DFT results

crystal  space group  system  method  remark  result
trigonal BaMgNa2O8P2  P-3, trigonal  -2.25% biaxial strain in (0001), no Poisson relaxation  GGA-PBE  -  energy relative to the unstrained cell 10.03 meV/atom; mean in-plane stress, positive in tension -5.585 GPa
zinc-blende GeSi  -  (110) biaxial strain, ε = +1.6%  Tersoff (force field)  -  energy relative to the unstrained cell 6.276 meV/atom; mean in-plane stress, positive in tension 2.880 GPa
trigonal Mg3Se2Te  P3m1, trigonal  (0001) biaxial strain, ε = +1.5%  WC  -  energy relative to the unstrained cell 2.587 meV/atom; mean in-plane stress, positive in tension 0.934 GPa
CuGaAsBr  I212121  -1.5% uniaxial strain along [100]  PW91  -  energy relative to the unstrained cell 1.009 meV/atom; uniaxial stress, positive in tension -0.477 GPa
Co3Ag  Pmmm  +3% biaxial strain in the (001) plane, other dimensions held  GGA-PBEsol  doubtful  energy relative to the unstrained cell 26.33 meV/atom
Cs2LiVO4  Cmc21  -1% biaxial strain in the (001) plane  SevenNet-l3i5 (machine-learned potential)  -  energy relative to the unstrained cell 0.704 meV/atom; mean in-plane stress, positive in tension -0.583 GPa
Mg2SSe  P-4m2  +1.6% uniaxial strain along [001]  PBE+D3(BJ)  -  energy relative to the unstrained cell 0.466 meV/atom; uniaxial stress, positive in tension 0.422 GPa
YSc2In2N5  R-3m  -1% biaxial strain in the (0001) plane  MACE-MPA-0 (machine-learned potential)  -  energy relative to the unstrained cell 3.156 meV/atom; mean in-plane stress, positive in tension -4.039 GPa
monoclinic GeO12Si4Sn  C2, monoclinic  (001) biaxial strain, ε = -0.8%  MS2  doubtful: it includes the strain energy of another functional's geometry  energy relative to the unstrained cell 0.518 meV/atom
monoclinic CdHg2S4Zn  Cm, monoclinic  sheared by +3% between the [010] and [100] axes  GGA-PBEsol  -  energy relative to the unstrained cell 0.979 meV/atom; shear stress 0.422 GPa
trigonal C2SiTi  P3m1, trigonal  (0001) biaxial strain, ε = -1.2%  RPBE  -  energy relative to the unstrained cell 3.822 meV/atom; mean in-plane stress, positive in tension -3.909 GPa
AlB2-type B2Mg  P6/mmm, hexagonal  +1.5% axial strain in the [1-100] direction  PET-OMAD-S (machine-learned potential)  -  energy relative to the unstrained cell 3.018 meV/atom; uniaxial stress, positive in tension 6.674 GPa